Simulation summary

Q: What does LAK on r2SCAN geometries give for a Ga atom (bonded to 4 O; 3.63 Å from the defect) at interstitial H (charge +1; as a hydroxyl; nearest metals Zn at 2.5 Å, In at 2.6 Å, Ga at 3.0 Å, In at 3.0 Å and In at 3.2 Å) in non-crystalline InGaZnO<sub>4</sub> (remark: such values missed their lab check; a learned potential made the glass; includes a lasting rearrangement of the glass)?
A: The C_Q (e²qQ/h) of ⁷¹Ga is -20.6 MHz.